Crystal, Symmetry, System, Functional, Remark, Substitutional energy [eV]
hexagonal ordered W0.5Mo0.5Te2, P-6m2, "tellurium-site arsenic (As(Te)) (next to 3 W), on 1 of 16 sublattice sites", DFT (LDA), doubtful: it includes the strain energy of another functional's geometry, 0.60
rutile magnesium fluoride, P4_2/mnm, "fluorine-site oxygen (O(F)), on 1 of 16 sublattice sites", SevenNet-l3i5 (machine-learned potential), -, 4.09
δ-titanium nitride, -, "nitrogen-site sulfur (S(N)), on 1 of 16 sublattice sites", DFT-r2SCAN, doubtful: it includes the strain energy of another functional's geometry, 3.07
tetragonal tungsten disilicide, -, "silicon-site aluminum (Al(Si)), on 1 of 18 sublattice sites", PET-OMat-S (machine-learned potential), -, 0.14
2H-MoS2, P63/mmc, "Sc substituting for Mo, 1 in 8", DFT-PBEsol, doubtful: it includes the strain energy of another functional's geometry, 0.77
monoclinic SnTi5N6, C2/m, "titanium-site lead (Pb(Ti)) (site 1 of 3), on 1 of 10 sublattice sites", r2SCAN+SOC, doubtful: it includes the strain energy of another functional's geometry, 6.98
LiAlPI, R3m, "Hg substituting for Li, 1 in 7", DFT-PBE, doubtful: it includes the strain energy of another functional's geometry, 0.41
chalcopyrite SnMgAs2, -, "tin-site indium (In(Sn)), on 1 of 8 sublattice sites", LAK, doubtful: it includes the strain energy of another functional's geometry, 0.40
GaAlN2, P3m1, "Ge substituting for N (site 6 of 6), 1 in 24", r2SCAN+rVV10, -, 6.99
beta-magnesium chloride, P-3m1, "chlorine-site selenium (Se(Cl)), +1% (0001) epitaxial strain, dopant fraction 1/36", rVV10, -, 3.42
monoclinic WNbGeSi3, Pm, "silicon-site gallium (Ga(Si)) (next to 4 Ge, 3 Nb, 1 Si and 2 W), on 1 of 12 sublattice sites", DFT-PBE, doubtful: it includes the strain energy of another functional's geometry, 0.64
trigonal GeSiCSn, P3m1, "tin-site arsenic (As(Sn)), on 1 of 9 sublattice sites", PBE+D3(BJ), doubtful: it includes the strain energy of another functional's geometry, 1.48
orthorhombic Ni2CoFe3, Pmmm, "nickel-site gallium (Ga(Ni)), on 1 of 12 sublattice sites", DFT-PBE, -, -0.37
triclinic WNbS3Se, P1, "selenium-site phosphorus (P(Se)) (next to 2 Nb and 1 W), on 1 of 4 sublattice sites", rVV10, -, 1.34
rhombohedral CdMgSSe, R3m, "sulfur-site bromine (Br(S)), on 1 of 7 sublattice sites", DFT-r2SCAN, doubtful: it includes the strain energy of another functional's geometry, 1.23
trigonal Hf3SSe5, P3m1, "hafnium-site titanium (Ti(Hf)) (site 1 of 3), on 1 of 12 sublattice sites", PBE+D3(BJ), -, 1.02
orthorhombic TaTiSi2, Immm, "silicon-site antimony (Sb(Si)), on 1 of 16 sublattice sites", LAK, doubtful: it includes the strain energy of another functional's geometry, 1.09
tetragonal ordered Ge0.5Si2.5N4, I-4, "nitrogen-site oxygen (O(N)) (next to 1 Ge and 2 Si), on 1 of 16 sublattice sites", PBE+D3(BJ), doubtful: it includes the strain energy of another functional's geometry, -0.08
monoclinic ordered Ga0.875Al0.125N, Cm, "nitrogen-site phosphorus (P(N)) (site 2 of 6), on 1 of 24 sublattice sites", DFT-PBEsol, -, 2.29
cubic niobium, Im-3m, "tungsten on a lattice site (W(Nb)), on 1 of 32 sublattice sites", DFT-r2SCAN, -, -0.06
zinc-blende CdTe, F-43m, "Se substituting for Te, 1 in 16", optB86b-vdW, doubtful: it includes the strain energy of another functional's geometry, -0.31
HfZrS4, P-3m1, "As substituting for S (next to 3 Hf), under +1.5% of biaxial strain in the (0001) plane, 1 in 16", DFT (LDA), doubtful: it includes the strain energy of another functional's geometry, 2.75
Nowotny–Juza lithium zinc phosphide, -, "lithium-site lead (Pb(Li)), on 1 of 16 sublattice sites", DFT-PBEsol, doubtful: it includes the strain energy of another functional's geometry, 4.67
monoclinic TiW2HfSi4, Pm, "silicon-site arsenic (As(Si)) (site 1 of 8), on 1 of 16 sublattice sites", DFT-r2SCAN, -, 0.49
cubic SrTiO3, Pm-3m, "La substituting for Sr, 1 in 8", MACE-MPA-0 (machine-learned potential), doubtful: the cell's symmetry or starting geometry may have kept it from a lower structure, -1.46
In2GaAlSb4, Pmm2, "Ge substituting for Ga, 1 in 4", PET-OMat-S+D3(BJ) (machine-learned potential), -, 0.75
AlGa3O6, R3, "Sn substituting for Al, 1 in 4", DFT-PBE, doubtful: it includes the strain energy of another functional's geometry, 5.28
cubic Hf4C3N, Pm-3m, "carbon-site phosphorus (P(C)), on 1 of 12 sublattice sites", MACE-MPA-0 (machine-learned potential), -, 1.16
monoclinic ordered Si0.5Ge0.5, Cm, "silicon-site gallium (Ga(Si)) (site 2 of 4), on 1 of 16 sublattice sites", DFT (LDA), doubtful: it includes the strain energy of another functional's geometry, 0.38
monoclinic NbYSe4, P2/m, "niobium-site tungsten (W(Nb)), on 1 of 4 sublattice sites", DFT-r2SCAN, doubtful: it includes the strain energy of another functional's geometry, 2.25
monoclinic Nb2CN, Pm, "niobium-site tantalum (Ta(Nb)) (site 5 of 8), on 1 of 16 sublattice sites", r2SCAN+rVV10, doubtful: it includes the strain energy of another functional's geometry, -0.07
trigonal Mg4AsCl5, P31m, "chlorine-site tellurium (Te(Cl)) (site 2 of 2), on 1 of 15 sublattice sites", PET-OMat-S (machine-learned potential), -, 2.53